First-principles data

| crystal | system | functional | remark | Cl-Si bond length of the adsorbed species [angstrom] | Si-H bond length of the adsorbed species [angstrom] |
|---|---|---|---|---|---|
| SiH₂Cl₂ adsorbed on the Si-terminated Mo₃Si(110) surface pre-covered by 14.8 F nm⁻² | in-plane cell area 1.35 nm² | rev-vdW-DF2 | the surface itself rearranges; the layer rearranges into a lower form than its reference; it may split as it lands; may include a further rebuilding of the surface | 2.06 | 1.48 |